* MnIrCuGa (F-43m): r2SCAN reflectance (450 nm) 59 %, reflectance (550 nm) 60 %, reflectance (633 nm) 55 %, reflectance (650 nm) 54 %
* Sc5PdAl4 (P4/mmm): r2SCAN energy of formation -0.6 eV/atom
* Li2RuF6 (P4_2/mnm): r2SCAN shear modulus 31.0 GPa, Young's modulus 78.6 GPa, Poisson ratio 0.27, density 3.93 g/cm³, hydrostatic bulk modulus 56.4 GPa, universal anisotropy index 0.56
* In4Ga (P4/nbm): r2SCAN calculated band gap 0.0 eV